According to r²SCAN+rVV10, N2SnTe2 [C2/m] has an ε2^inter(0.5 eV) of 1.3, an ε2^inter(0.75 eV) of 1.9, an ε2^inter(1 eV) of 1.6, an ε2^inter(1.25 eV) of 2.2, an ε2^inter(1.5 eV) of 2.2 and an ε2^inter(2 eV) of 4.8. According to r2SCAN, AuLaN [I4/mmm] has a VB1–VB2 splitting of 0.46 eV. At the r2SCAN level, AuCa4N2Sn [Amm2] shows an ωp of 3.05 eV, a Fermi-surface rms average of vF of 6.02 ×10⁵ m/s, an electrical resistivity times electron MFP of 39.6 ×10⁻¹⁶ Ω m², a minimum plasma energy ħω_p of 0.71 eV, a largest intraband plasma frequency of 4.51 eV and an electrical resistivity times electron mean free path (ρ·λ) for transport along the best axis of 22.5 ×10⁻¹⁶ Ω m². At the r²SCAN+U+rVV10 level, Br5CuRb3 [I422] shows an atomic volume of 34 Å³ per atom. According to r²SCAN+rVV10, ClINbSe2 [P-1] has an in-plane conduction-band effective mass of 1.1 m_e, an n-type DOS effective mass of 2.0 m_e, a Nc at 300 K of 7.3e+19 per cm³, an energy difference between the first and second conduction bands of 0.65 eV, an effective mass (holes) of 3.0 m_e and an in-plane hole effective mass of 2.9 m_e. At the r2SCAN level, CLa2O5 [C2/c] shows a slope of Eg versus pressure of 11.0 meV/GPa, a calculated dE_g/d ln V of -1.26 eV, a calculated V(∂Eg^dir/∂V) of -1.26 eV and a B of 115 GPa. According to r2SCAN, Co6GeY12 [Im-3] has a mean Bader effective charge QB of Y of 1.24 e, a mean Bader effective charge QB of Co of -1.85 e and a mean Bader effective charge QB of Ge of -2.35 e. At the HSE06 level, CrO6PaRu [P-31c] shows a calculated smallest valence-to-conduction band separation at the same k-point of 1.68 eV. According to r²SCAN+rVV10, C24H27NO6 [P1] has an energy above the hull (EAH) of 159 meV per atom, an atomisation energy per atom of 4.92 eV atom⁻¹ and a density of 1.38 g/cm³. According to r²SCAN+rVV10, SrLa5As6 [C2/m] has a centroid of the occupied As 4p PDOS (EF = 0) of -1.10 eV. At the r2SCAN level, Ge2IrNi3 [Pmc21] shows an ε2^inter(0.5 eV) of 55, an ε2^inter(0.75 eV) of 52, an ε2^inter(1 eV) of 42, an ε2^inter(1.25 eV) of 36, an ε2^inter(1.5 eV) of 28 and an ε2^inter(2 eV) of 20. According to r²SCAN+U, HfMnO6Y2 [P21/c] has a 44 component of the elastic stiffness tensor in Voigt notation of 88.2 GPa, a 55 component of the elastic stiffness tensor in Voigt notation of 66.9 GPa, a 66 component of the elastic stiffness tensor in Voigt notation of 66.2 GPa, a 15 component of the elastic stiffness tensor in Voigt notation of -8.5 GPa, a 25 component of the elastic stiffness tensor in Voigt notation of 1.8 GPa and a 35 component of the elastic stiffness tensor in Voigt notation of -4.4 GPa.